Computed values

## NdNb2O6F (No. 74)
r2SCAN meta-GGA results
volumetric mass density: 5.16 g/cm3
energy relative to competing phases: 78 meV per atom

## PrYO3 (No. 62)
r2SCAN+U results
volumetric mass density: 6.12 g/cm3
energy relative to competing phases: 26 meV per atom

## hollandite TiO2, no spin
r2SCAN+U results
volumetric mass density: 3.43 g/cm3
measured: TiO2 (hollandite TiO2(H), I4/m): density = 3.46 g/cm³

## B4COCl6 (No. 160)
rev-vdW-DF2 results
volumetric mass density: 1.85 g/cm3
energy relative to competing phases: 317 meV per atom

## BaAu3Sb (P4/nmm)
r2SCAN meta-GGA results
volumetric mass density: 11.03 g/cm3
energy relative to competing phases: 85 meV per atom
E_coh: 3.53 eV atom⁻¹
total DOS at the Fermi energy: 0.32 per eV per atom

## Ta2VO6 (No. 136)
r2SCAN+U results
volumetric mass density: 8.09 g/cm3
energy relative to competing phases: -60 meV per atom

## FeCo4Al (No. 156)
r2SCAN meta-GGA results
volumetric mass density: 7.76 g/cm3
energy relative to competing phases: 35 meV per atom
E_coh: 4.75 eV atom⁻¹
total DOS at the Fermi energy: 0.63 per eV per atom

## NH4CoPO4·6H2O (No. 31)
r2SCAN+U+rVV10 results
volumetric mass density: 1.99 g/cm3
energy relative to competing phases: -3 meV per atom

## Y4Au2O (No. 139)
r2SCAN meta-GGA results
volumetric mass density: 7.97 g/cm3
energy relative to competing phases: 66 meV per atom
E_coh: 5.18 eV atom⁻¹
total DOS at the Fermi energy: 0.70 per eV per atom

## DyCo3B2 (No. 191)
r2SCAN meta-GGA results
volumetric mass density: 9.38 g/cm3
energy relative to competing phases: 20 meV per atom
total DOS at the Fermi energy: 0.32 per eV per atom

## Y3ZnIn2 (P-3m1)
r2SCAN meta-GGA results
volumetric mass density: 6.15 g/cm3
energy relative to competing phases: 39 meV per atom
E_coh: 3.64 eV atom⁻¹
total DOS at the Fermi energy: 0.60 per eV per atom

## Na4TeO5 (No. 2)
r2SCAN meta-GGA results
volumetric mass density: 4.10 g/cm3
energy relative to competing phases: -80 meV per atom
E_coh: 3.78 eV atom⁻¹

## ZrSe5 (No. 63), no spin
r2SCAN meta-GGA results
volumetric mass density: 4.86 g/cm3
E_coh: 3.85 eV atom⁻¹
total DOS at the Fermi energy: 0.005 per eV per atom

## ordered In0.5Al0.5N (No. 26)
r2SCAN meta-GGA results
volumetric mass density: 5.52 g/cm3
energy relative to competing phases: 39 meV per atom
E_coh: 4.72 eV atom⁻¹

## KZn(CO3)F (No. 188)
r2SCAN+rVV10 results
volumetric mass density: 3.42 g/cm3
energy relative to competing phases: -24 meV per atom
E_coh: 4.86 eV atom⁻¹

## HP-ErAgSn
r2SCAN meta-GGA results
volumetric mass density: 9.49 g/cm3
energy relative to competing phases: 21 meV per atom
total DOS at the Fermi energy: 0.13 per eV per atom

## NiV9O15 (No. 2)
r2SCAN meta-GGA results
volumetric mass density: 5.08 g/cm3
energy relative to competing phases: 28 meV per atom
E_coh: 6.11 eV atom⁻¹
total DOS at the Fermi energy: 0.37 per eV per atom

## CdAs2 (No. 98)
r2SCAN+rVV10 results
volumetric mass density: 5.83 g/cm3
energy relative to competing phases: -25 meV per atom
E_coh: 2.62 eV atom⁻¹
measured: density = 5.88 g/cm³ (tetragonal)

## NaZn2GaSe4 (No. 82)
r2SCAN+rVV10 results
volumetric mass density: 4.61 g/cm3
energy relative to competing phases: 75 meV per atom
E_coh: 3.13 eV atom⁻¹

## Ti3GeO8 (No. 65)
r2SCAN meta-GGA results
volumetric mass density: 4.70 g/cm3
energy relative to competing phases: 32 meV per atom
E_coh: 6.31 eV atom⁻¹

## LiIr3 (No. 44)
r2SCAN meta-GGA results
volumetric mass density: 17.82 g/cm3
energy relative to competing phases: -43 meV per atom
E_coh: 5.94 eV atom⁻¹
total DOS at the Fermi energy: 0.66 per eV per atom

## antifluorite Mg2Si
LAK results
volumetric mass density: 2.02 g/cm3
energy relative to competing phases: -100 meV per atom
measured: density = 1.94 g/cm³ (300 K)

## A-type Sc2O3
r2SCAN meta-GGA results
volumetric mass density: 4.17 g/cm3
energy relative to competing phases: 127 meV per atom
E_coh: 7.05 eV atom⁻¹
measured: Sc2O3 (Ia-3): cohesive energy = 7.07 eV per atom (heats of formation); Sc2O3 (cubic, Ia-3): density = 3.864 g/cm³ (298 K)

## CoGe2 (I4/mcm)
r2SCAN meta-GGA results
volumetric mass density: 8.25 g/cm3
energy relative to competing phases: 130 meV per atom
E_coh: 4.10 eV atom⁻¹
total DOS at the Fermi energy: 0.36 per eV per atom
measured: CoGe2 (face-centered orthorhombic): density = 7.5 g/cm³